First-principles data

- orthorhombic SbH<sub>3</sub> (Ama2): rev-vdW-DF2 (remark: doubtful) lattice constant a 7.080 Å, lattice constant b 7.346 Å
- tetragonal PbGe<sub>9</sub> (I-4m2): DFT-r2SCAN lattice constant a 4.097 Å, lattice constant c 29.17 Å, density 5.841 g/cm³, mean distance to the nearest neighbour 2.496 Å, shortest distance from Pb to its first shell of neighbours 2.666 Å, longest distance from Pb to its first shell of neighbours 2.666 Å